## single S impurity on a subsurface Co site 1.9 Å deep in ferromagnetic Co(0001)
RPBE on rescaled rev-vdW-DF2 geometries results
remark: the same calculation in rev-vdW-DF2 missed its lab check on pure metals
energy of substituting sulfur from gaseous H<sub>2</sub>S less H<sub>2</sub> for cobalt, with the removed atom going to ferromagnetic solid cobalt: 1.39 eV
seg. energy (ref. like site at depth 4.0 Å, negative favors this site): 0.23 eV